First-principles data

Task: estimate the DFT-PBEsol result for monoclinic Pd$_{4}$GeSi$_{3}$ [P2$_{1}$/m].
Answer: average of the 10 shortest interatomic distances from the Pd site 2.671 Å

Task: estimate the DFT-PBEsol result for monoclinic PdPt$_{3}$Ge$_{2}$Si$_{2}$ [Pm].
Answer: average of the 10 shortest interatomic distances from the Pd site 2.695 Å

Q: What does DFT-PBEsol give for monoclinic Pd$_{4}$SiGe$_{3}$ [Pm]?
A: The average of the 10 shortest interatomic distances from the Pd site is 2.704 Å.